DFT results

A Zn atom (bonded to 4 O; 3.18 Å from the defect) at interstitial H (charge -1; as H on metal; nearest metals In at 1.8 Å, In at 1.9 Å, In at 2.6 Å, Zn at 3.2 Å and In at 3.6 Å) in a-InGaZnO₄ (cooling rate 270 K/ps) was studied in r²SCAN (remark: such values missed their lab check; a learned potential made the glass; usually not the lowest form at this charge; the sign means little, as η is near 1), where its nuclear quadrupole coupling constant C_Q of ⁶⁷Zn equals 22.5 MHz and its electric field gradient asymmetry parameter equals 0.95.